DFT results

According to r2SCAN, Ir on Ga's site in zinc-blende GaAs (F-43m) (charge +2, atom: Ga with 4 As at 2.44 to 2.52 Å, 4.0 Å from the defect) has a ground-state Bader charge of Ga of 0.65 e and a change in Ga Bader charge relative to the perfect crystal of -0.02 e.